Calculated properties

monoclinic HfO2 (space group No. 14), Mo_i, charge -3, spin 1/2, about C1 symmetry, nucleus: Mo with 4 O at 2.10 to 2.23 Å and 6 Hf at 2.55 to 2.75 Å, part of the defect and with the most spin; DD-PBE0 on HSE06 geometries (remark: not checked against measurements; this charge is never the stable one); molybdenum-95 NQCC -8.18 MHz